First-principles data

MACE-MPA-0 (machine-learned potential) gives calcium orthogermanate [No. 40] a lowest optical-branch frequency at the BZ center (negative for an imaginary mode) of -59.73 cm-1. DFT-PBEsol predicts that Pb2OF2 [No. 137] (remark: doubtful) has a directionally averaged hole effective mass (harmonic mean) of 2.973 m_0. MACE-MPA-0 (machine-learned potential) predicts that SrInSn4 [No. 71] has a bulk modulus B of 34 GPa. DFT-PBEsol gives NiCo6Al [No. 123] a volume per atom of 10.7 Å³/atom. MACE-MPA-0 (machine-learned potential) gives Sc2TaMn2 [No. 65] a lowest optical-branch frequency at the BZ center (negative for an imaginary mode) of 35.04 cm-1. r2SCAN+SOC predicts that PtAl4Si [No. 123] has an electronic DOS in a window of about ±0.2 eV centered on the Fermi energy of 0.234 states/eV per atom. PET-OMat-S (machine-learned potential) predicts that Mn2Fe3Co2Pt [No. 12] (remark: without LO-TO splitting) has a highest phonon wavenumber at q = 0 (without LO–TO splitting) of 305 cm-1. hybrid DFT (HSE06) predicts that Cu3AgGa2Al2Te8 [No. 5] (+1.6% biaxial strain in the (001) plane) has a calculated Eg^dir of 0.862 eV, an energy difference ΔE with respect to the unstrained lattice of 6.097 meV per atom and a mean in-plane stress (negative in compression) of 1.920 GPa. LAK gives WNb2S4Se2 [No. 156] an electronic DOS in a window of about ±0.2 eV centered on the Fermi energy of 0.667 states/eV per atom. DFT (LDA) predicts that CsFeSb [P4/nmm] has an electronic DOS in a window of about ±0.2 eV centered on the Fermi energy of 1.258 states/eV per atom and a maximum local spin moment of 1.951 μB. MGGAC predicts that Pb2Hf2ZrO8 [No. 12] (at 20 GPa) (remark: doubtful) has a directionally averaged hole effective mass (harmonic mean) of 0.751 m_0. PET-OMAD-S (machine-learned potential) gives Pt3AgZn2 [No. 123] an enthalpy of formation of -0.38 eV/atom. HSE06+D3(BJ) gives C4S6 [No. 14] a calculated Eg^dir of 2.361 eV and a directionally averaged hole effective mass (harmonic mean) of 1.840 m_0. DFT (r2SCAN) predicts that AuCuIn2Si4 [P3m1] has a volumetric mass density of 6.531 g/cm^3, an average nearest-neighbour interatomic distance of 2.559 Å, a lattice parameter a of 3.901 Å, a c-axis length of 11.62 Å and an average distance from the Si site to the atoms in its nearest-neighbour shell of 2.665 Å. DFT (r2SCAN) predicts that V5RhIn2 [No. 115] (+1.5% shear strain between [100] and [001]) has an electronic DOS in a window of about ±0.2 eV centered on the Fermi energy of 0.624 states/eV per atom, an energy difference ΔE with respect to the unstrained lattice of 0.418 meV per atom and a shear stress σs of 0.614 GPa. PET-MAD-S 1.6 (machine-learned potential) predicts that Pb2Zn5S4Se3 [No. 160] has a lowest optical-branch frequency at the BZ center (negative for an imaginary mode) of -29.45 cm-1. hybrid DFT (HSE06) gives NaNbO2 [No. 187] a volumetric mass density of 5.563 g/cm^3, an average nearest-neighbour interatomic distance of 2.195 Å, a lattice parameter a of 2.927 Å, a c-axis length of 5.950 Å and a mean O-site bond distance (CN = 3) of 2.135 Å. EAM (force field) gives Co4AgTi5 [P4/mmm] (remark: doubtful: it relaxed to a cell whose proportions differ from the given one's by over 8%; without LO-TO splitting) a highest phonon wavenumber at q = 0 (without LO–TO splitting) of 296 cm-1. DFT (r2SCAN) predicts that ScCu [No. 221] (on the lattice of ScAg) has an elastic stiffness c44 of 30.77 GPa, a ν_VRH of 0.243, a longitudinal wave velocity of the polycrystalline aggregate of 4.328 km/s, a transverse sound velocity vt of the polycrystalline aggregate of 2.522 km/s and a Debye temperature from elastic wave velocities of 307.0 K. SG4 predicts that Ba4SbTe2Cl [I4/mmm] has a Debye temperature from elastic wave velocities of 174.8 K. vdW-DF-cx predicts that Sc5In2N7 [No. 12] (C2/m order with 38% unlike pairs) has an electron band mass of 0.46 m_0. hybrid DFT (HSE06) predicts that Ba3Ge4 [No. 65] (-1.5% biaxial strain in the (001) plane) has a calculated Eg^dir of 0.344 eV. r2SCAN-L predicts that ReWS3Se [No. 156] (remark: doubtful: it includes the strain energy of another functional's geometry) has an enthalpy of formation of -0.55 eV/atom. HSE06+D3(BJ) gives C10H12N2Se4 [No. 2] a calculated energy gap of 3.34 eV. DFT (r2SCAN) predicts that K2AuCuSe2 [No. 12] has an enthalpy of formation of -0.84 eV/atom. hybrid DFT (HSE06) predicts that Ca3PbSn2O9 [No. 164] has a volumetric mass density of 5.757 g/cm^3, an average nearest-neighbour interatomic distance of 2.134 Å, a lattice parameter a of 5.722 Å, a c-axis length of 7.212 Å and a mean Ca-site bond distance (CN = 12) of 2.874 Å. M11-L gives ZrSeTe [P1] a calculated energy gap of 0.30 eV. hybrid DFT (HSE06) gives Pb2Si11C [No. 44] a calculated energy gap of 0.00 eV. r2SCAN+D3(BJ) predicts that carbon ditelluride [No. 60] (at 1 GPa) (remark: without LO-TO splitting) has a highest phonon wavenumber at q = 0 (without LO–TO splitting) of 1128 cm-1. rVV10 gives C10H4F3NO2S [No. 14] (at 4 GPa) a lowest optical-branch frequency at the BZ center (negative for an imaginary mode) of 24.27 cm-1. In the lab, Al2SiO5 (andalusite, Pnnm) at ambient pressure shows a refractive index of 1.639 (at 589 nm, mean over directions). GW (G₀W₀@HSE06) predicts that Al2SiO5 [Pnnm] (at 4 GPa) has a lowest photon energy hν with α ≥ 10 μm⁻¹ of 10.05 eV, a reflectance (589 nm) of 4.528 %, a n at 589 nm of 1.541, a 589 nm extinction coefficient of 0.000, a n at 193 nm of 1.618 and a 193 nm extinction coefficient of 0.000. rSCAN gives Al6P4SbAs [C222] (remark: doubtful: it includes the strain energy of another functional's geometry) an enthalpy of formation of -0.62 eV/atom.